Calculated properties

| compound | space group | functional | remark | result |
|---|---|---|---|---|
| Ti2NbV2B6 (titanium niobium vanadium boride) | Cmmm | DFT-r2SCAN | metallic, and in good metals electrons carry most of the heat | Pugh's ratio B/G 1.15; longitudinal wave speed cL 10.1 km s⁻¹; transverse sound velocity 6.38 km s⁻¹; Debye sound velocity vD 7.02 km s⁻¹; θD 983 K; lower limit of lattice thermal conductivity 2.8 W/(m·K) |
| Ba2PbTeO6 | C2/m | DFT-r2SCAN | - | ΔEf -2.11 eV atom⁻¹ |
| Ag2BiF6 | Pmn21 | DFT-r2SCAN | - | DOS at the Fermi level 0.24 per eV per atom |
| Ti3GaAl2 intermetallic | Cmmm | DFT-r2SCAN | - | compression modulus 123 GPa |
| half-Heusler VCoGe | - | DFT-r2SCAN | - | electron density-of-states effective mass 1.2 mₑ; NC (300 K) 3.2e+19 per cm³; energy separation to the next conduction band 0.27 eV; mh* 1.5 mₑ; density of states effective mass of holes 6.4 mₑ; effective valence band density of states (300 K) 4.1e+20 per cm³ |
| CaBi2O(PO4)2 | Pnma | DFT-r2SCAN | - | dNN(P–O) 1.52 Å; dNN(Bi–O) 2.15 Å; dNN(Ca–O) 2.31 Å |
| Rb12Au6O | R-3 | DFT-r2SCAN | - | dNN(Rb–O) 2.78 Å; dNN(Rb–Au) 3.38 Å |
| RbLiBrCl | Cmcm | r2SCAN+rVV10 shifted to the HSE06 gap | - | static refractive index n(0) 1.63; electronic dielectric constant 2.67; refractive index at 589 nm 1.65; birefringence in the long-wavelength limit 0.013; 589 nm birefringence 0.013; Abbe number (νd) 44 |
| TlFeCr2O8 (thallium iron chromium oxide) | C2/m | r2SCAN+U | - | electron effective mass m* 3.10 mₑ |
| MnFe2Pt5 intermetallic | Cmmm | DFT-r2SCAN | - | mean Bader effective charge QB of Mn 0.99 e; mean Bader effective charge QB of Fe 0.93 e; mean Bader effective charge QB of Pt -0.57 e |
| BiTeSe | C2/m | DFT-HSE06 | - | calculated electronic band gap 0.68 eV |
| Cs3AcSb2O6 | P-3m1 | r2SCAN+rVV10 | - | effective hole mass parallel to the ab plane 2.1 mₑ; effective hole mass along the crystallographic c axis 1.1 mₑ |